We ran DD-PBE0 on HSE06 geometries on an oxygen divacancy in monoclinic ZrO₂ (charge -1, spin 1/2, on the O site with 4 Zr at a mean 2.21 Å and the O site with 4 Zr at a mean 2.21 Å, about Ci symmetry, nucleus: Zr with 6 O at 2.05 to 2.29 Å, 3.36 Å from the atom with the most spin, mean of 2 alike) (remark: hardly checked against measurements for such a metal; the orbital term is left out, and may be large; the isotropic part lacks core polarization) and found that its Zr-91 spin-dipolar hyperfine constant A_dip (A∥ = A_iso + 2A_dip) is -3.28 MHz. We ran HSE06 on a Zn dopant on a B site in c-BN (Δμ_i = 0 for all elements, relative to the elemental phases) (remark: not checked against measurements) and found that its formation energy (E_F = E_g/2) is 5.86 eV, its energetically most favorable charge state, Fermi level halfway between VBM and CBM is -1 e and its charge-state -1 formation energy (E_F at the VB maximum) is 8.75 eV. We ran HSE06 on r2SCAN+rVV10 geometries on HfO₂ + 3.12 at.% Sr (cation basis), orthorhombic Pbca, antipolar, with 1.56% of O sites empty to balance the dopant charge (Hf₃₁SrO₆₃ SQS supercell, one configuration, matched to the polar phase's (001) plane at -3% biaxial strain, own lowest-energy orientation) (remark: not checked against measurements) and found that its shift of the highest occupied level from its position in the polar Pca2_1 film, using anion alignment is -0.15 eV and its anion-aligned conduction band edge, with the polar Pca21 film's conduction band edge as zero is 0.33 eV. We ran r2SCAN+rVV10 on the reaction BH3(g) → BH2* + H* (dissociative adsorption; BH2 goes to the Sn atom and H to the Ge atom) at the two atoms of one dimer (bare Ge and bare Sn) on otherwise H-covered Ge(001) with a (2×1) reconstruction (slab model with a 2.56 nm² lateral cell) (remark: not checked against measurements) and found that its adsorption energy prior to reaction, negative for binding is -1.31 eV and its ΔE_rxn from the separated reactants to the product is -1.46 eV. When the gas-phase ion-pair formation e⁻ + AgCl(N2) → AgCl⁻ + N2⁺ + e⁻ is calculated with PBE0-D3(BJ)//ωB97X-D3(BJ) (remark: not checked against measurements), the E_th (thermochemical, 0 K) is 14.72 eV. When Pt on Ga's site in wurtzite GaN [P63mc] (charge 0, spin 3/2, about C3v symmetry, nucleus: Ga with 4 N at 1.93 to 1.95 Å, 3.21 Å from the atom with the most spin, mean of 6 alike) is calculated with HSE06, the nuclear quadrupole coupling constant (NQCC) of gallium-69 is -4.41 MHz, the η_EFG is 0.19, the net unpaired spin inside the atomic Voronoi polyhedron is 0.009 electrons, the l = 0 projected spin population in the atom's PAW sphere is -0.001 electrons, the N_p↑ − N_p↓ in the atom's PAW sphere is -0.001 electrons and the d-projected spin magnetization within the atom's PAW sphere is 0.007 electrons. We ran r2SCAN on the P63mc phase of ZnO incorporating 2.6×10²¹ Al atoms per cm³ in place of 6.25% of its Zn atoms (non-SOC calculation, ordered array of neutral impurities, host at its undoped r2SCAN lattice constants) (remark: not checked against measurements) and found that its impurity potential seen by electrons 1.05 eV from E_C at a crystal momentum transfer of 0.60 Å⁻¹ (rms matrix element × V_cell) is 14 eV Å³. We ran HSE06 on r2SCAN geometries on an O atom (bonded to 1 In and 2 Ga; 3.16 Å from the defect) at an O vacancy holding one H (charge +1; as H on metal; the missing O was bonded to 3 Ga; nearest metals Ga at 1.8 Å, Ga at 2.0 Å, Ga at 2.2 Å, Ga at 3.1 Å and Zn at 3.1 Å) in amorphous InGaZnO_x (In/Ga/Zn molar ratio 1/4/1) (remark: such values missed their lab check; a learned potential made the glass) and found that its nuclear quadrupole coupling constant C_Q of ¹⁷O is 6.06 MHz. We ran r2SCAN+rVV10 on the reaction Mo(cht)(CO)3 → Mo(cht)(CO)2* + CO* (Mo(cht)(CO)3 = tricarbonyl(cycloheptatriene)molybdenum) at a full inhibitor layer of 3-hexyne (bound by hexyne → C6H9* + ½ H2; 3.3 per nm²) on bare Mo(110) (1.54 nm² cell) (remark: not checked against measurements; a spectator ligand has slipped on or left its metal; an unconfirmed saddle) and found that its E_TS relative to the separated reactants is 1.49 eV, its E_a from the adsorbed state is 2.18 eV and its change in transition-state energy on inhibition, inhibited minus uninhibited, most favourable site on each surface is 7.09 eV. When the WBr + Br channel of gas-phase WBr₂ dissociation is calculated with ωB97M-V//ωB97X-D3(BJ) (remark: not checked against measurements), the dissociation energy at 0 K is 3.85 eV. When the gas-phase reaction ZnI2 + H2O → ZnI(OH) + HI is calculated with ωB97M-V (remark: not checked against measurements; the saddle lies below the separated products; the barrier from the reactants' complex may be much higher), the one-step activation enthalpy at 298 K relative to the separated reactants is 88.6 kJ/mol, the ΔG‡ (298 K, 1 bar), one step, relative to separated reactants is 123 kJ/mol, the ΔG‡ (500 K, 1 bar), one step, relative to separated reactants is 147 kJ/mol, the ΔG‡ (700 K, 1 bar), one step, relative to separated reactants is 171 kJ/mol and the entropy of activation at 298 K and 1 bar (elementary step, from separated reactants) is -116 J/(mol K). When gaseous CoOCl⁺ (quartet, cation of: chlorooxocobalt) is calculated with r2SCAN-D4//ωB97X-D3(BJ) (remark: a ground state's spin is unsure), the electronic energy of the S = 5/2 state relative to the S = 3/2 state is 0.38 eV. When gaseous Fe(acac)2⁺ (sextet, cation of: bis(acetylacetonato)iron) is calculated with PBE0-D3(BJ)//ωB97X-D3(BJ), the electronic spin-state splitting E_quartet − E_sextet is 0.31 eV. When the gas-phase reaction Hf(MeCp)2Me(OMe) → Hf(MeCp)Me(OMe) + MeCp is calculated with a collision-limit estimate on ωB97M(2)//PBE0-D3(BJ) (remark: not checked against measurements), the upper bound on log10(k∞/s⁻¹) at 200 °C is -23.5, the upper bound on log10(k∞/s⁻¹) at 300 °C is -15.6 and the upper bound on log10(k∞/s⁻¹) at 400 °C is -10.1. We ran PBE0-D3(BJ) on r2SCAN+rVV10 geometries on the reaction Si-H + NH3 → Si-NH2 + H2 of one molecule with one Si-H bond in hydrogenated amorphous silicon carbide (SiC:H) with 42% H (modelled as Si40C44H60) (at one 1.48 Å bond picked as typical, with the attacked Si bonded to 1 H, 1 C and 2 Si, and the leaving H to 1 Si) (remark: not checked against measurements; the glass is a bond-switching model) and found that its pre-reactive complex energy relative to the separated reactants (free molecule and empty glass) is -0.23 eV. We ran rev-vdW-DF2 on an ordered monolayer of the thiol C11H24OS (R-SH → RS* + ½ H2, R = 11-hydroxyundecyl) on unmodified tungsten (110) (molecules packed at 4.04 per nm², 2 to a cell) (remark: this kind of calculation missed its lab check; such tilts were far too large) and found that its average angle between the molecular tails and the surface normal is 46.5 °. We ran RPBE//r2SCAN+rVV10 on the etch step *Hf + *OH + HCl(g) → *Hf-Cl + H2O(g) (HCl turning OH into H2O) on hydroxylated monoclinic HfO2(-111), with 2.3 terminal OH and 2.3 bridging OH per nm² (1.31 nm² cell) (remark: not checked against measurements) and found that its pre-reaction adsorption energy, negative for a bound state is 0.01 eV and its reaction energy ΔE = E(separated products) − E(separated reactants), best site found is -0.40 eV. When the bond-breaking step that turns adsorbed CH₃CCHCCH₂ into adsorbed CH₃CCHCCH plus hydrogen adatom on Al/Ir-terminated IrAl(110) is calculated with rev-vdW-DF2 (remark: not checked against measurements), the reaction energy with each species adsorbed separately is -0.34 eV. We ran LC-ωPBE-D3(BJ)/SMD//B3LYP-D4 with no outer waters on the binding of C₆H₅O₇³⁻ to [Mg(H₂O)₆]²⁺ in water to give [Mg(C₆H₅O₇)(H₂O)₃]⁻ and 3 H₂O (ligand, in any protonation state: citrate) (remark: the same calculation in ωB97M-V/SMD missed its lab check; the method's mean absolute error on like measurements is 8.8 log units) and found that its lg K for complex formation at 25 °C is 18.9. When the N + Ir system (two neutral atoms in free space) (zero of energy at infinitely separated atoms, lowest electronic state obtained) is calculated with scalar-relativistic MP2 (remark: not checked against measurements), the potential energy of interaction with the atoms 0.6 Å apart is 443.7 eV and the potential energy of interaction with the atoms 0.7 Å apart is 243.5 eV. We ran r2SCAN on N-vacancy-assisted migration of N-site O in rock-salt ZrN [Fm3̄m, no. 225] (path: the lowest for long-range travel) (remark: a rival form or path lies close; not checked against measurements) and found that its activation volume for migration (positive when the barrier increases with pressure) is 7.3 Å^3, its minimum ∂E_m/∂ε_biax over orientations, (001) plane, tensile strain positive is -302 meV/%, its maximum ∂E_m/∂ε_biax over orientations, (001) plane, tensile strain positive is -128 meV/%, its lowest (signed) strain coefficient of the migration energy among orientations, under uniaxial tension along [100] is -127 meV/% and its maximum strain derivative of the migration barrier over orientations, uniaxial stress along [100] (tensile strain positive) is 17 meV/%. When the reaction Al(CH3CH(CH2)CH3)3(g) + RuCp2(g) → RuAl(s) + 2 CpH(g) + 3 CH3C(CH2)CH3(g) + 1/2 H2(g) is calculated with r2SCAN+rVV10//rev-vdW-DF2 (remark: this method missed its lab check, putting depositions too far uphill), the ΔE_elec of reaction is 1.10 eV, the reaction free energy at 200 °C with each gas at 1 bar is -1.94 eV, the reaction free energy at 300 °C with each gas at 1 bar is -2.51 eV and the reaction free energy at 400 °C with each gas at 1 bar is -3.08 eV. We ran r2SCAN on Sb interstitial migration in diamond-cubic Ge (path: the lowest for long-range travel, charge +1) (remark: a rival form or path lies close; this method missed its lab check) and found that its activation volume for migration (positive when the barrier increases with pressure) is 3.5 Å^3, its minimum ∂E_m/∂ε_biax over orientations, (001) plane, tensile strain positive is -90 meV/%, its maximum ∂E_m/∂ε_biax over orientations, (001) plane, tensile strain positive is 15 meV/%, its lowest (signed) strain coefficient of the migration energy among orientations, under uniaxial tension along [110] is -102 meV/% and its maximum strain derivative of the migration barrier over orientations, uniaxial stress along [110] (tensile strain positive) is 50 meV/%. We ran transition-state theory on optB88-vdW//r2SCAN+rVV10 (no better than guessing on published processes) on the initial uptake of bis(ethylcyclopentadienyl)ruthenium after the inhibitor 3-hexyne (100 Pa; a full layer wherever it stays) on clean (0001) surface of ruthenium in comparison with amorphous TiO₂ bearing 4.1 OH per square nanometer (p_precursor = 10 Pa) (remark: r2SCAN+rVV10 missed its lab check on sticking probabilities; first steps on ideal surfaces, not a film's selectivity; one patch of a glass that a learned potential made; this approach missed its lab check on selectivity; uptake on Ru(0001) is rough; uptake on TiO2 is rough) and found that its orders of magnitude by which uptake on Ru(0001) is faster than on TiO₂ at 250 °C is -5.6 and its orders of magnitude by which uptake on Ru(0001) is faster than on TiO₂ at 350 °C is -5.5. We ran r2SCAN+rVV10//rev-vdW-DF2 on Si3H8 adsorbed on Si-terminated TaSi2(10-12) precovered with 6.5 I per nm² (1.53 nm² cell) (remark: the same calculation in rev-vdW-DF2 missed its lab check on clean surfaces; the surface itself rearranges; an adsorbed state may be short-lived; it may split as it lands; the search may have missed a lower arrangement of the layer; it binds differently on the clean surface) and found that its shift in adsorption energy vs. the clean surface (positive if weaker) is 0.72 eV. When surface-mediated loss of the CH₃N(CH₂)CH₂CH₂N(CH₃)CH₃ ligand, Ni(CH₃N(CH₂)CH₂CH₂N(CH₃)CH₃)* → Ni* + CH₃N(CH₂)CH₂CH₂N(CH₃)CH₃*, on Al/Ni-terminated NiAl(110) is calculated with harmonic transition-state theory on RPBE//rev-vdW-DF2 (remark: the saddle has no imaginary mode on a rigid slab; DFT didn't follow the whole path), the log₁₀ of the forward rate constant k_f (s⁻¹) at 200 °C is 1.1, the log₁₀ of the forward rate constant k_f (s⁻¹) at 300 °C is 3.1, the log₁₀ of the forward rate constant k_f (s⁻¹) at 400 °C is 4.5 and the log10 of the reverse rate constant in s⁻¹ at 300 °C, per site at unit coverages is 10.1. We ran PBEsol on C substituting for Si at the Σ11 (113)[1-10] symmetric tilt grain boundary in fluorite NiSi2 (one solute atom per 0.72 nm²) (remark: not checked against measurements) and found that its Rice-Wang ΔW_sep per solute, most favorable free-surface site on either side of the fracture (< 0 embrittling) is 0.68 eV. We ran RPBE//rev-vdW-DF2 on Ti(N(CH3)2)2Cl2 adsorbed on Si-terminated C54-TiSi2(111) precovered with 17.6 Si per nm² (slab area 1.36 × 10⁻¹⁴ cm² per cell) (remark: the same calculation in rev-vdW-DF2 missed its lab check on clean surfaces; the surface itself rearranges; the layer rearranges into a lower form than its reference; the layer has a lower arrangement that the search missed; the search may have missed a lower arrangement of the layer; it binds differently on the clean surface) and found that its shift in adsorption energy vs. the clean surface (positive if weaker) is 0.28 eV. We ran r2SCAN ΔSCF on r2SCAN+rVV10 geometries on a C atom (in C6H10; bonded to 3 H and C; one of 2 alike) of reacted 3-hexyne (inserted into a surface Si-Si bond) on Si(100)-(2×1):H,OH with one of each on every dimer and all OH along the same edge of the row (adsorbed at a surface density of 0.85 × 10¹⁴ per cm²) (remark: other products may be lower) and found that its BE(C 1s) relative to E_vac of the surface prior to adsorption (single-line experimental calibration) is 289.41 eV. When a C atom (in C3H9Si; bonded to 3 H and Si; one of 3 alike) of reacted SiHMe3 (split into C3H9Si (on Co) and H (on Co and Si)) on pristine CoSi₂(111) terminated by a complete Si–Co–Si triple layer (adsorbed at a surface density of 0.91 × 10¹⁴ per cm²) is calculated with r2SCAN+rVV10 (remark: other products may be lower), the d(C–H) is 1.09 Å, the d(C–Si) is 1.89 Å and the height z (z = 0 at the top heavy atom of the adsorbate-free surface) is 2.8 Å. When the gas-phase dissociative ionization e⁻ + BMe(NH2) → BMe + NH2⁺ + 2 e⁻ is calculated with r2SCAN-D4//ωB97X-D3(BJ) (remark: not checked against measurements), the E_th (thermochemical, 0 K) is 15.92 eV. We ran PBEsol ΔSCF on r2SCAN+rVV10 geometries on a Ga atom (in C2H7GaN; bonded to N and C, and to 2 N of the surface) of the adsorbed product of the step N-GaEt2* + NH3 → N-GaEt(NH2)* + C2H6 (earlier: GaEt3 binds at N-H and loses Et as C2H6) on β-Si3N4(0001) with 6.0 NH2 and 6.0 NH per nm² (coverage 0.67 per nm²) (remark: not checked against measurements; the product may have lower forms) and found that its core-level Ga 2p3/2 binding-energy shift (relative to Ga bonded to 3 C in gaseous GaEt3) is -2.12 eV.